Simulation summary

Calculations on a sheet of W2Mo2S5Se3 (+3.6% uniaxial strain in its plane, at right angles to a shortest lattice vector) with PET-MAD-S 1.6+D3(BJ) (machine-learned potential) yield an energy relative to the unstrained cell of 14.70 meV/atom and a uniaxial stress, positive in tension of 4.293 N/m.
With PBE, we obtain for t-hafnium oxide (under biaxial strain of -2% in the (001) plane) an energy relative to the unstrained cell of 17.09 meV/atom and a mean in-plane stress, positive in tension of -12.16 GPa.
With EAM (force field), we obtain for FeCo₇ (Fmmm) (under biaxial strain of -3% in the (010) plane) an energy relative to the unstrained cell of 9.975 meV/atom and a mean in-plane stress, positive in tension of -5.546 GPa.
Calculations on zirconium germanate (I4₁/a) (ε = +2.25% along [001], all other strain components zero) with PBEsol yield an energy relative to the unstrained cell of 4.504 meV/atom and a uniaxial stress, positive in tension of 6.518 GPa.